Computed values

| Formula | Symmetry | System | Theory | d(Zr–B) of the most stretched bond at shear strain γ = 0% [Å] | d(Zr–B) of the most stretched bond at shear strain γ = 1.4% [Å] | d(Zr–B) of the most stretched bond at shear strain γ = 3.5% [Å] | d(Zr–B) of the most stretched bond at shear strain γ = 7% [Å] | d(Zr–B) of the most stretched bond at shear strain γ = 10.5% [Å] | d(Zr–B) of the most stretched bond at shear strain γ = 14% [Å] |
|---|---|---|---|---|---|---|---|---|---|
| ZrB2 | P6/mmm | AlB2 structure, sheared on the (11-20) plane in the [0001] direction, all other stresses zero | r2SCAN | 2.549 | 2.565 | 2.589 | 2.633 | 2.679 | 2.729 |